crystal; symmetry; case; theory; remark; result
ZnMgO2; #141; under uniaxial strain of -2.4% in the [001] direction, other dimensions fixed; DFT (PBEsol); -; "elastic strain energy 5.264 meV/atom; uniaxial tensile stress (negative in compression) -7.299 GPa"
Hg4SSe2Te; #121; -; DFT (PBEsol); without LO-TO splitting; top zone-centre optical mode 241 cm-1
Al2In3P3As2; #160; at 1.5 GPa; r2SCAN meta-GGA; -; frequency of the lowest Γ-point optical mode (negative values denote imaginary frequencies) 37.93 cm-1
Zn2CdSe2S; #9; -; r2SCAN meta-GGA; -; formation energy per atom -0.85 eV atom⁻¹
NiAsSe; #31; -; HSE06 hybrid DFT; -; formation energy per atom -0.32 eV atom⁻¹
GaRb2F5; #123; -; PET-MAD-S 1.6 (machine-learned potential); -; frequency of the lowest Γ-point optical mode (negative values denote imaginary frequencies) 68.60 cm-1
IrKRb2Cl6; #87; -; HSE06 hybrid DFT; -; theoretical VBM–CBM gap 3.60 eV
SnCr3Ge2; #191; -; LDA (VWN); -; density of states within about 0.2 eV of the Fermi energy 0.930 states/eV per atom